DFT results

The reaction Si-O + H2 → Si-H + H-O of one molecule with one Si-O bond in SiO2 glass (one bond chosen for product stability, 1.64 Å long, coordination 4 O at the attacked Si and 2 Si at the leaving O, angle at that O 157°) was studied in r2SCAN on r2SCAN+rVV10 geometries (remark: the same calculation in r2SCAN+rVV10 missed its lab check on reaction energies; a learned potential made the glass), where its reaction energy (from the free gas and the empty glass, negative if favourable) equals 0.36 eV.

Within RPBE//rev-vdW-DF2, the decomposition SiHCl2* → SiHCl* + Cl* over Si-terminated IrSi(011), indexed with b < a < c (remark: not checked against measurements) is found to have a reaction energy (each species adsorbed separately) of -0.46 eV.

the reaction Ti(N(CH3)2)2Cl2* + SiCl3* → Ti(N(CH3)2)2Cl* + SiCl4* on Si-terminated C54-TiSi2(111) was studied in RPBE//rev-vdW-DF2 (remark: this method puts whole depositions too far uphill), where its reaction energy (each species adsorbed separately) equals 0.53 eV.

the H-transfer step from adsorbed CH3O to the Ru(0001) surface, CH3O* → HCHO* + H* was studied in optB88-vdW//rev-vdW-DF2 (remark: not checked against measurements), where its reaction energy (each species adsorbed separately) equals 0.07 eV.